1. C₂₁H₁₃N₃O₂ (space group P1̄): r2SCAN+rVV10 electron mass (at 12° from [10−1]) 4.8 m_e, electron mass (at 16° from [101]) 10 m_e
2. CdZnO₂ (space group Pc): r2SCAN meta-GGA electron mass (at 21° from a) 0.14 m_e, electron mass (across that direction) 0.17 m_e